DFT results

LaNiRuGe2 (I-4m2), (100) surface, 8.1 Å film by optB88-vdW → calculated band-gap energy 0.00 eV